First-principles data

When a S-on-O substitution neighboring a Hf-site vacancy (S_O–V_Hf) in m-hafnium oxide (charge -1, spin 1/2, on the O site with 3 Hf at a mean 2.08 Å, about C1 symmetry, nucleus: O with 1 S at 1.61 Å and 2 Hf at 2.12 to 2.32 Å, 1.61 Å from the atom with the most spin) is calculated with r2SCAN on HSE06 geometries (remark: this charge is never the stable one; in a test radical the isotropic part was over 25% off the all-electron value), the isotropic ¹⁷O hyperfine coupling a is -17.5 MHz and the axial ¹⁷O hyperfine coupling b (A∥ = a + 2b) is -16.5 MHz.